| compound | case | method | remark | Bader partial charge on the reacting N atom in the transition-state structure [e] | Bader partial charge on the reacting H atom in the transition-state structure [e] | Bader partial charge on the reacting Mo atom in the transition-state structure [e] | Bader partial charge on the reacting Cl atom in the transition-state structure [e] |
|---|---|---|---|---|---|---|---|
| a-Si3N4 slab terminated by NH2 (4.3 nm⁻²) and NH (4.3 nm⁻²) | reaction N-H* + MoO2Cl2 → N-MoO2Cl* + HCl at a full inhibitor layer of 2,2,6,6-tetramethyl-3,5-heptanedione (enol) (bound by Hthd + NH2* → C11H19O2* + NH3; 1.7 per nm²), less one molecule per cell,, slab cell with a surface area of 1.16 nm² | r²SCAN+rVV10 | one patch of a glass that a learned potential made; the reference layer relaxed to a lower form; the slab has a lower form | -1.57 | 0.43 | 2.49 | -0.60 |